DFT results

r2SCAN+rVV10 run on wurtzite Ga0.75Sc0.25N with In on 16.7% of the cation sites, stress-free, one quasi-random Ga28Sc12In8N48 cell, lowest unconstrained path found for polarization reversal in 48 formula units (remark: not checked against measurements) finished: polarization reversal barrier = 91.7 meV per formula unit
DFT-PBEsol run on polar orthorhombic ZrO2 (space group Pca2_1) with 6.25% of the cations replaced by Gd and 6.25% by Nb, zero stress, one Zr28Gd2Nb2O64 SQS supercell, coherent switching, oxygen moving across the cation planes, Pbcm pathway (remark: not checked against measurements) finished: polarization reversal barrier = 124.9 meV per formula unit, end-point energy difference of the switching path (final minus initial) at fixed dopant arrangement = 0.7 meV per formula unit, spontaneous polarization Ps (half the switched charge along c) = 66.3 μC cm⁻²
r2SCAN+rVV10 run on polar orthorhombic (Pca21) ZrO2 with Mg on 3.12% of the cation sites and compensating vacancies on 1.56% of the O sites, (111) film at 0% biaxial strain, one quasi-random Zr31MgO63 cell, uniform polarization reversal through the tetragonal structure (remark: not checked against measurements) finished: polarization reversal barrier = 31.2 meV per formula unit, end-point energy difference of the switching path (final minus initial) at fixed dopant arrangement = 8.1 meV per formula unit, spontaneous polarization Ps (half the switched charge along c) = 49.1 μC cm⁻², out-of-plane Ps = 28.6 μC cm⁻²
HSE06 on r2SCAN+rVV10 geometries run on wurtzite AlN with Lu on 33.3% of the cation sites, (0001) film at +3% biaxial strain, one quasi-random Al32Lu16N48 cell, uniform polarization reversal through the layered hexagonal structure (remark: not checked against measurements) finished: polarization reversal barrier = 171.3 meV per formula unit
DFT-PBEsol run on wurtzite-type GaN with magnesium substituted on 12.5% and titanium on 12.5% of the cation sites, zero stress, single Ga36Mg6Ti6N48 SQS, homogeneous polarization switching via the nonpolar h-BN-like phase (remark: not checked against measurements) finished: polarization reversal barrier = 274.2 meV per formula unit, end-point energy difference of the switching path (final minus initial) at fixed dopant arrangement = -0.6 meV per formula unit, spontaneous polarization Ps (half the switched charge along c) = 128.7 μC cm⁻²
DFT-PBEsol run on polar Pca2₁ HfO2 containing Y on 6.25% of cation sites together with compensating O-site vacancies on 1.56% of O sites, at zero stress, one Hf30Y2O63 SQS realization, spatially uniform switching, roles of polar and spacer layers exchanged (remark: not checked against measurements; another path to the same state is lower) finished: polarization reversal barrier = 92.6 meV per formula unit
DFT (LDA) run on polar Pca2₁ HfO2 containing Ba on 3.12% of cation sites together with compensating O-site vacancies on 1.56% of O sites, (001)-oriented film at -1% epitaxial strain, biaxial, one Hf31BaO63 special quasirandom structure, uniform switching in which polar layers become spacers and vice versa (remark: not checked against measurements) finished: polarization reversal barrier = 89.0 meV per formula unit, end-point energy difference of the switching path (final minus initial) at fixed dopant arrangement = 35.8 meV per formula unit, spontaneous polarization Ps (half the switched charge along c) = 55.0 μC cm⁻²
DFT-PBEsol run on charge-compensated Gd/Ti co-doped polar orthorhombic HfO2 (Pca2_1) with Gd on 6.25% and Ti on 3.12% of cation sites and vacancies on 1.56% of O sites, zero stress, one Hf29Gd2TiO63 SQS supercell, coherent switching, oxygen moving across the cation planes, Pbcm pathway (remark: not checked against measurements) finished: polarization reversal barrier = 151.6 meV per formula unit, end-point energy difference of the switching path (final minus initial) at fixed dopant arrangement = 7.1 meV per formula unit, spontaneous polarization Ps (half the switched charge along c) = 67.8 μC cm⁻²
HSE06 on r2SCAN+rVV10 geometries run on polar orthorhombic (Pca21) HfO2 with 50% Zr on the cation sites, the dopants filling adjacent cation planes in turn, normal to the b axis, Hf16Zr16O64 cell at zero stress, coherent polarization reversal in which polar layers become spacers and vice versa (remark: not checked against measurements; may be too low, as this method's own top may lie elsewhere; another path to the same state is lower) finished: polarization reversal barrier = 50.3 meV per formula unit
DFT (LDA) run on Hf0.5Zr0.5O2 in the polar orthorhombic Pca2_1 phase, (001)-oriented film at +2% epitaxial strain, biaxial, one Hf16Zr16O64 special quasirandom structure, uniform switching in which polar layers become spacers and vice versa (remark: not checked against measurements) finished: polarization reversal barrier = 27.5 meV per formula unit, spontaneous polarization Ps (half the switched charge along c) = 50.5 μC cm⁻²
HSE06 on r2SCAN+rVV10 geometries run on Sc-doped wurtzite AlN with Sc on 16.7% of cation sites, film orientation (0001), -3% biaxial strain, single quasi-random Al40Sc8N48 supercell, lowest unconstrained path located for switching 48 formula units (remark: not checked against measurements) finished: polarization reversal barrier = 80.0 meV per formula unit
DFT (LDA) run on La-doped wurtzite Al0.67Sc0.33N with La on 8.33% of cation sites, zero pressure, single Al28Sc16La4N48 SQS realization, lowest switching path found with all atoms free to move independently, 48 f.u. (remark: not checked against measurements) finished: polarization reversal barrier = 58.0 meV per formula unit
HSE06 on r2SCAN+rVV10 geometries run on polar orthorhombic ZrO2 (space group Pca2_1) with 12.5% of the cations replaced by Y and 12.5% by Ta, at zero stress, one Zr24Y4Ta4O64 SQS realization, spatially uniform switching, roles of polar and spacer layers exchanged (remark: not checked against measurements; may be too low, as this method's own top may lie elsewhere; another path to the same state is lower) finished: polarization reversal barrier = 21.2 meV per formula unit
r2SCAN+rVV10 run on Pca2₁ ZrO2 with 6.25% Ce on the cation sites, film orientation (111), +2% biaxial strain, single quasi-random Zr30Ce2O64 supercell, lowest unconstrained path located for switching 32 formula units (remark: not checked against measurements) finished: polarization reversal barrier = 17.0 meV per formula unit
r2SCAN+rVV10 run on Pca2₁ Hf0.5Zr0.5O2 with 6.25% Ce on the cation sites, (001)-oriented film at 0% epitaxial strain, biaxial, one Hf15Zr15Ce2O64 special quasirandom structure, uniform switching in which polar layers become spacers and vice versa (remark: not checked against measurements) finished: polarization reversal barrier = 53.0 meV per formula unit, end-point energy difference of the switching path (final minus initial) at fixed dopant arrangement = -0.3 meV per formula unit, spontaneous polarization Ps (half the switched charge along c) = 51.3 μC cm⁻²
DFT-r2SCAN run on wurtzite GaN with Ca on 25% of the cation sites and Zr on 25% of the cation sites, stress-free, one quasi-random Ga24Ca12Zr12N48 cell, lowest unconstrained path found for polarization reversal in 48 formula units (remark: not checked against measurements) finished: polarization reversal barrier = 40.8 meV per formula unit
HSE06 on r2SCAN+rVV10 geometries run on polar orthorhombic (Pca21) ZrO2 with Nb on 12.5% of the cation sites and N on 6.25% of the anion sites, stress-free, one quasi-random Zr28Nb4O60N4 cell, lowest unconstrained path found for polarization reversal in 32 formula units (remark: not checked against measurements) finished: polarization reversal barrier = 33.6 meV per formula unit
DFT-PBEsol run on polar Pca2₁ ZrO2 containing Gd on 6.25% of cation sites together with compensating O-site vacancies on 1.56% of O sites, (001)-oriented film at -3% epitaxial strain, biaxial, one Zr30Gd2O63 special quasirandom structure, uniform switching in which polar layers become spacers and vice versa (remark: not checked against measurements) finished: polarization reversal barrier = 26.2 meV per formula unit, end-point energy difference of the switching path (final minus initial) at fixed dopant arrangement = 17.3 meV per formula unit, spontaneous polarization Ps (half the switched charge along c) = 54.6 μC cm⁻²
HSE06 on r2SCAN+rVV10 geometries run on polar Pca2₁ Hf0.5Zr0.5O2 containing Al on 6.25% of cation sites together with compensating O-site vacancies on 1.56% of O sites, (001)-oriented film at +2% epitaxial strain, biaxial, one Hf15Zr15Al2O63 special quasirandom structure, uniform switching through the t-phase (remark: not checked against measurements; the path passes a structure below both polar states; the tetragonal structure is distorted) finished: polarization reversal barrier = 25.4 meV per formula unit
HSE06 on r2SCAN+rVV10 geometries run on polar Pca2₁ Hf0.5Zr0.5O2 containing Ba on 6.25% of cation sites together with compensating O-site vacancies on 3.12% of O sites, zero pressure, single Hf15Zr15Ba2O62 SQS realization, lowest switching path found with all atoms free to move independently, 32 f.u. (remark: not checked against measurements; the path passes a structure below both polar states) finished: polarization reversal barrier = 33.1 meV per formula unit
DFT (LDA) run on wurtzite Al0.67Sc0.33N with Si on 12.5% of the cation sites and compensating vacancies on 4.17% of the cation sites, stress-free, one quasi-random Al24Sc16Si6N48 cell, uniform polarization reversal through the layered hexagonal structure (remark: not checked against measurements) finished: polarization reversal barrier = 79.1 meV per formula unit, end-point energy difference of the switching path (final minus initial) at fixed dopant arrangement = -4.0 meV per formula unit, spontaneous polarization Ps (half the switched charge along c) = 108.6 μC cm⁻²
DFT (LDA) run on polar Pca2₁ HfO2 containing Sc on 6.25% of cation sites together with compensating O-site vacancies on 1.56% of O sites, zero pressure, single Hf30Sc2O63 SQS realization, lowest switching path found with all atoms free to move independently, 32 f.u. (remark: not checked against measurements) finished: polarization reversal barrier = 50.9 meV per formula unit
r2SCAN+rVV10 run on polar orthorhombic ZrO2 (space group Pca2_1) with 3.12% of the cations replaced by Y and 3.12% by Nb, zero stress, one Zr30YNbO64 SQS supercell, coherent switching, oxygen moving across the cation planes, Pbcm pathway (remark: not checked against measurements) finished: polarization reversal barrier = 128.0 meV per formula unit, end-point energy difference of the switching path (final minus initial) at fixed dopant arrangement = 0.2 meV per formula unit, spontaneous polarization Ps (half the switched charge along c) = 66.7 μC cm⁻²
HSE06 on r2SCAN+rVV10 geometries run on polar orthorhombic (Pca21) ZrO2 with Y on 6.25% of the cation sites and compensating vacancies on 1.56% of the O sites, (111) film at +1% biaxial strain, one quasi-random Zr30Y2O63 cell, uniform polarization reversal with the polar and spacer layers swapping roles (remark: not checked against measurements) finished: polarization reversal barrier = 24.9 meV per formula unit